{"compound": "Pt(111) on SrO(110) (rock salt structure)", "method": "r²SCAN+rVV10", "spacing [Å]": 2.35}
{"compound": "Mo(110) bonded to TiO2-terminated cubic perovskite-structured BaTiO3(001)", "method": "r²SCAN+rVV10", "spacing [Å]": 1.84}
{"compound": "Cu(111) bonded to β-YF3-structured YF3(010)", "method": "r²SCAN+rVV10", "spacing [Å]": 2.44}
{"compound": "TiAl(101) bonded to rhombohedral trifluoride-structured AlF3(10−10)", "method": "r²SCAN+rVV10", "spacing [Å]": 1.77}
{"compound": "Ag(111) bonded to rutile-structured SnO2(110)", "method": "r²SCAN+rVV10", "spacing [Å]": 1.83}
{"compound": "Bi(0001) bonded to matlockite-structured BiOCl(001)", "method": "r²SCAN+rVV10", "spacing [Å]": 3.08}
{"compound": "Cr(110) bonded to Hf-terminated orthorhombic perovskite-structured SrHfO3(010)", "method": "r²SCAN+rVV10", "spacing [Å]": 1.62}
{"compound": "Ta(110) bonded to HfO2(100) (polar orthorhombic hafnia type)", "method": "r²SCAN+rVV10", "spacing [Å]": 1.39}
{"compound": "Sr(111) on LaScO3(001) (orthorhombic perovskite structure)", "method": "r²SCAN+rVV10", "spacing [Å]": 1.89}
{"compound": "CoAl(110) bonded to TiO2-terminated cubic perovskite-structured SrTiO3(001)", "method": "r²SCAN+rVV10", "spacing [Å]": 1.88}
{"compound": "Ni(111) on Y2O3(110) (bixbyite structure)", "method": "r²SCAN+rVV10", "spacing [Å]": 2.21}
{"compound": "Hf(0001) bonded to HfO2(110) (polar orthorhombic hafnia type)", "method": "r²SCAN+rVV10", "spacing [Å]": 1.17}
{"compound": "Ag(111) on PbWO4(101) (scheelite structure)", "method": "r²SCAN+rVV10", "spacing [Å]": 2.43}
{"compound": "Cr(110) bonded to rock salt-structured ZrC(110)", "method": "r²SCAN+rVV10", "spacing [Å]": 1.54}
{"compound": "Ir(111) bonded to fluorite-structured ThO2(111)", "method": "r²SCAN+rVV10", "spacing [Å]": 2.23}
{"compound": "Au(111) on TiO2(101) (anatase structure)", "method": "r²SCAN+rVV10", "spacing [Å]": 2.33}
{"compound": "Pt(111) bonded to Ga2O3(100) (β-gallia type)", "method": "r²SCAN+rVV10", "spacing [Å]": 2.43}
{"compound": "Ir(111) bonded to orthorhombic perovskite-structured NaTaO3(001)", "method": "r²SCAN+rVV10", "spacing [Å]": 1.98}
{"compound": "Sc(0001) on LiCl(001) (rock salt structure)", "method": "r²SCAN+rVV10", "spacing [Å]": 2.34}
{"compound": "Zn(0001) bonded to rhombohedral oxyfluoride-structured YOF(0001)", "method": "r²SCAN+rVV10", "spacing [Å]": 2.74}
{"compound": "Ir(001) on CaSnO3(001) (orthorhombic perovskite structure)", "method": "r²SCAN+rVV10", "spacing [Å]": 1.42}
{"compound": "Bi(0001) bonded to thortveitite-structured Y2Si2O7(110)", "method": "r²SCAN+rVV10", "spacing [Å]": 2.65}
{"compound": "CuZn(110) bonded to BaO-terminated cubic perovskite-structured BaTiO3(001)", "method": "r²SCAN+rVV10", "spacing [Å]": 2.88}
{"compound": "Ta(110) bonded to orthorhombic perovskite-structured LaScO3(100)", "method": "r²SCAN+rVV10", "spacing [Å]": 1.41}
{"compound": "Ag(001) bonded to fluorite-structured CaF2(110)", "method": "r²SCAN+rVV10", "spacing [Å]": 2.71}
{"compound": "Tl(0001) on InTaO4(010) (wolframite structure)", "method": "r²SCAN+rVV10", "spacing [Å]": 2.38}
{"compound": "Sb(0001) bonded to HfO2(100) (polar orthorhombic hafnia type)", "method": "r²SCAN+rVV10", "spacing [Å]": 2.36}
{"compound": "Cr(110) bonded to rhombohedral trifluoride-structured AlF3(01−12)", "method": "r²SCAN+rVV10", "spacing [Å]": 1.57}
{"compound": "Ir(111) bonded to cuprite-structured Cu2O(111)", "method": "r²SCAN+rVV10", "spacing [Å]": 1.99}
{"compound": "CuPd(110) on HfO2(001) (tetragonal zirconia structure)", "method": "r²SCAN+rVV10", "spacing [Å]": 1.97}
{"compound": "Ti(0001) bonded to rock salt-structured KCl(110)", "method": "r²SCAN+rVV10", "spacing [Å]": 1.98}
{"compound": "Au(111) bonded to ZrO2(001) (baddeleyite type)", "method": "r²SCAN+rVV10", "spacing [Å]": 2.04}